{"compound": "Cr-doped antipolar orthorhombic Pbca Hf₀.₅Zr₀.₅O₂ with 6.25% Cr on the cation sites and 1.56% charge-compensating O vacancies on the O sites", "system": "stress-free, one quasi-random Hf15Zr15Cr2O63 cell", "method": "r2SCAN+rVV10", "effective number of nearest neighbors of O": 3.4, "mean bond length around O [Å]": 2.127}
{"compound": "Hf₀.₅Zr₀.₅O₂ (Pbcn, SG 60) with silicon at 12.5% of cation sites", "system": "stress-free, one quasi-random Hf14Zr14Si4O64 cell", "method": "r2SCAN+rVV10", "effective number of nearest neighbors of O": 2.8, "mean bond length around O [Å]": 2.037}